Simulation summary

## SrZnAlSi2 in P3m1
DFT-PBE results
formation energy: -0.19 eV/atom

## SnTiPb2O6 in Amm2
DFT-PBE results
lattice constant a: 3.999 Å
lattice constant b: 7.997 Å
lattice constant c: 8.693 Å
density: 8.088 g/cm³
mean distance to the nearest neighbour: 2.051 Å
shortest distance between two atoms: 1.771 Å

## ordered GeTe0.5Se0.5 in Pm
GW (G0W0 from PBE) results
remark: doubtful: the step to a band edge, which was taken from another method's bands, may not hold here
calculated band gap: 0.00 eV

## NiAs-type CrTe, (11-20) slab, slab thickness = 8.1 Å
DFT-r2SCAN results
net magnetic moment: 2.00 μB/atom

## ordered W0.5Mo0.5Te2 in Cm, nanosheet, 2L
DFT (LDA) results
calculated smallest direct gap: 1.010 eV

## ordered Zn0.5Cd0.5CO3 in R-3
PBEsol+D3(BJ) results
calculated widest gap near the Fermi level: 3.224 eV
calculated gap between filled and empty levels: 3.224 eV

## ordered W0.25Mo0.75S2 in Imm2, neutral S(i), 24 atoms per supercell, pure elements as reference
DFT-PBE results
remark: doubtful: it includes the strain energy of another functional's geometry
formation energy: 3.68 eV

## Co2LaGe2 in I4/mmm, (101) slab, slab thickness = 11.4 Å
revPBE results
work function: 4.14 eV

## Al8Co3 in C2/m, (100) slab, slab thickness = 8.1 Å
DFT (LDA) results
work function: 4.07 eV

## NbTi4Zr3N8 in Pm, S(N) (site 3 of 8), S doping level: 6.25%
vdW-DF-C09 results
density of states within about 0.4 eV of the Fermi level: 0.385 states/eV per atom

## pyrite-type PtSb2 in Pa-3, Ir substituting for Pt, 1 in 8
PET-MAD-S 1.6 (machine-learned potential) results
substitution energy: 0.16 eV

## ordered Mg0.5Zn0.5O in P3m1, neutral V(Zn) (site 2 of 3), 36-site supercell
DFT-PBEsol results
mean outward shift of the defect site's first shell of neighbours: 0.303 Å
largest shift of a host atom: 0.437 Å